First-principles data

* rhombohedral GaNiSe8V3 (R3m, rhombohedral), absolute temperature 600 K: DFT (r2SCAN) cubic anharmonicity of the forces at classical thermal amplitudes as a percentage of the harmonic term 26, 4ph percentage of the scattering rate of heat-carrying modes 11, percentage of κ_lat carried by phonon coherences 14
* FeAl3Si2 (Pbcn), at 600 K: DFT (r2SCAN) cubic anharmonicity of the forces at classical thermal amplitudes as a percentage of the harmonic term 22, 4ph percentage of the scattering rate of heat-carrying modes 7, percentage of κ_lat carried by phonon coherences 21
* MgNiGeO4 (Imma), at 300 K: r²SCAN+U cubic anharmonicity of the forces at classical thermal amplitudes as a percentage of the harmonic term 16, 4ph percentage of the scattering rate of heat-carrying modes 3, percentage of κ_lat carried by phonon coherences 2
* Zn2(PO4)(OH) (P-1), at 300 K: DFT (r2SCAN) cubic anharmonicity of the forces at classical thermal amplitudes as a percentage of the harmonic term 15, 4ph percentage of the scattering rate of heat-carrying modes 12, percentage of κ_lat carried by phonon coherences 10
* monoclinic AlCuSTe (Cc, monoclinic), absolute temperature 600 K: DFT (r2SCAN) cubic anharmonicity of the forces at classical thermal amplitudes as a percentage of the harmonic term 28, 4ph percentage of the scattering rate of heat-carrying modes 18, percentage of κ_lat carried by phonon coherences 4
* LaGaSe2 (Pm), at 300 K: r²SCAN+rVV10 cubic anharmonicity of the forces at classical thermal amplitudes as a percentage of the harmonic term 17, 4ph percentage of the scattering rate of heat-carrying modes 6, percentage of κ_lat carried by phonon coherences 2
* rhombohedral B3Ba3BiO9 (R-3, rhombohedral), absolute temperature 300 K: DFT (r2SCAN) cubic anharmonicity of the forces at classical thermal amplitudes as a percentage of the harmonic term 14, 4ph percentage of the scattering rate of heat-carrying modes 19, percentage of κ_lat carried by phonon coherences 45
* monoclinic Ba2GeSe2Te2 (P2_1/m, monoclinic), absolute temperature 300 K: r²SCAN+rVV10 cubic anharmonicity of the forces at classical thermal amplitudes as a percentage of the harmonic term 20, 4ph percentage of the scattering rate of heat-carrying modes 11, percentage of κ_lat carried by phonon coherences 12
* orthorhombic BLa3S6 (Cmc2_1, orthorhombic), absolute temperature 600 K: DFT (r2SCAN) cubic anharmonicity of the forces at classical thermal amplitudes as a percentage of the harmonic term 26, 4ph percentage of the scattering rate of heat-carrying modes 12, percentage of κ_lat carried by phonon coherences 20
* monoclinic Ga2MnMoO6 (C2/c, monoclinic), absolute temperature 600 K: r²SCAN+U cubic anharmonicity of the forces at classical thermal amplitudes as a percentage of the harmonic term 23, 4ph percentage of the scattering rate of heat-carrying modes 8, percentage of κ_lat carried by phonon coherences 12
* rhombohedral AgBa3BiO6 (R-3c, rhombohedral), absolute temperature 300 K: DFT (r2SCAN) cubic anharmonicity of the forces at classical thermal amplitudes as a percentage of the harmonic term 19, 4ph percentage of the scattering rate of heat-carrying modes 23, percentage of κ_lat carried by phonon coherences 27
* monoclinic Ni5O6 (C2/m, monoclinic), absolute temperature 600 K: r²SCAN+U cubic anharmonicity of the forces at classical thermal amplitudes as a percentage of the harmonic term 23, 4ph percentage of the scattering rate of heat-carrying modes 9, percentage of κ_lat carried by phonon coherences 10
* A7 phosphorus, absolute temperature 600 K: r²SCAN+rVV10 cubic anharmonicity of the forces at classical thermal amplitudes as a percentage of the harmonic term 22, 4ph percentage of the scattering rate of heat-carrying modes 13, percentage of κ_lat carried by phonon coherences 1
* rhombohedral lanthana (R-3c, rhombohedral), absolute temperature 600 K: DFT (r2SCAN) cubic anharmonicity of the forces at classical thermal amplitudes as a percentage of the harmonic term 22, 4ph percentage of the scattering rate of heat-carrying modes 8, percentage of κ_lat carried by phonon coherences 18
* LiMoO2 (R-3m), at 300 K: r²SCAN+U cubic anharmonicity of the forces at classical thermal amplitudes as a percentage of the harmonic term 17, 4ph percentage of the scattering rate of heat-carrying modes 9, percentage of κ_lat carried by phonon coherences 4
* monoclinic O4TaV (C2/m, monoclinic), absolute temperature 600 K: r²SCAN+U cubic anharmonicity of the forces at classical thermal amplitudes as a percentage of the harmonic term 21, 4ph percentage of the scattering rate of heat-carrying modes 8, percentage of κ_lat carried by phonon coherences 8
* trigonal EuIr2P2 (P3_221, trigonal), absolute temperature 600 K: DFT (r2SCAN) cubic anharmonicity of the forces at classical thermal amplitudes as a percentage of the harmonic term 23, 4ph percentage of the scattering rate of heat-carrying modes 8, percentage of κ_lat carried by phonon coherences 5
* orthorhombic FGeO4P (Pnma, orthorhombic), absolute temperature 600 K: DFT (r2SCAN) cubic anharmonicity of the forces at classical thermal amplitudes as a percentage of the harmonic term 17, 4ph percentage of the scattering rate of heat-carrying modes 19, percentage of κ_lat carried by phonon coherences 18
* hexagonal actinium chloride (P6_3/m, hexagonal), absolute temperature 300 K: r²SCAN+rVV10 cubic anharmonicity of the forces at classical thermal amplitudes as a percentage of the harmonic term 18, 4ph percentage of the scattering rate of heat-carrying modes 5, percentage of κ_lat carried by phonon coherences 5
* BeAs2 (P21/c), at 300 K: DFT (r2SCAN) cubic anharmonicity of the forces at classical thermal amplitudes as a percentage of the harmonic term 14, 4ph percentage of the scattering rate of heat-carrying modes 6, percentage of κ_lat carried by phonon coherences 0.00
* LiPN2 (I-42d), at 600 K: DFT (r2SCAN) cubic anharmonicity of the forces at classical thermal amplitudes as a percentage of the harmonic term 18, 4ph percentage of the scattering rate of heat-carrying modes 9, percentage of κ_lat carried by phonon coherences 3
* rhombohedral CaMg2O6Te (R3, rhombohedral), absolute temperature 300 K: DFT (r2SCAN) cubic anharmonicity of the forces at classical thermal amplitudes as a percentage of the harmonic term 14, 4ph percentage of the scattering rate of heat-carrying modes 4, percentage of κ_lat carried by phonon coherences 5
* rhombohedral O6RuY3 (R-3, rhombohedral), absolute temperature 300 K: DFT (r2SCAN) cubic anharmonicity of the forces at classical thermal amplitudes as a percentage of the harmonic term 13, 4ph percentage of the scattering rate of heat-carrying modes 3, percentage of κ_lat carried by phonon coherences 6
* monoclinic GeS2Sr2Te2 (P2_1/m, monoclinic), absolute temperature 300 K: r²SCAN+rVV10 cubic anharmonicity of the forces at classical thermal amplitudes as a percentage of the harmonic term 20, 4ph percentage of the scattering rate of heat-carrying modes 16, percentage of κ_lat carried by phonon coherences 21